Simulation summary

harmonic transition-state theory on RPBE//rev-vdW-DF2 gives the H-transfer step from adsorbed CH3NCH to the Mo(111) surface, CH3NCH* → CH3NC* + H* a 200 °C forward rate constant, log10(k/s⁻¹) of 10.2, a 300 °C forward rate constant, log10(k/s⁻¹) of 10.7, a 400 °C forward rate constant, log10(k/s⁻¹) of 11.0 and a log10 of the backward rate constant in site⁻¹ s⁻¹ at 300 °C and unit coverages of 6.2.